DFT results

an optimally tuned hybrid (PBE-based, with a spin-orbit correction) predicts that YLiTe₂ [Fd3̄m] has a theoretical energy difference ΔEg between the smallest direct and fundamental band gaps using the optimally tuned (OT) hybrid of 0.00 eV.
r²SCAN predicts that Fe₂LuO₄ [R3̄m] has a formation energy of -2.35 eV/atom.
r2SCAN+rVV10 predicts that ClOF₃ [P2₁/m] has a net spin moment of 0.00 μ_B/atom.
r2SCAN+rVV10 predicts that TcN₄Cl₂ [I4/mmm] has an atomic volume of 16.5 Å^3/atom.